DFT results

rev-vdW-DF2 gives the band of the C-H stretch of CH2 bonded to C and N (the lower in wavenumber of 2 such; one mode per cell) at the reacting site after the step O-H* + SiMe3(NEt2) → O-SiMe2(NEt2)* + CH4 on α-cristobalite SiO$_2$(101) surface with 4.9 single silanol groups per nm² (1.6 nm² cell) (remark: the product may have lower forms) a bond length averaged over the stretching bonds of 1.108 Å.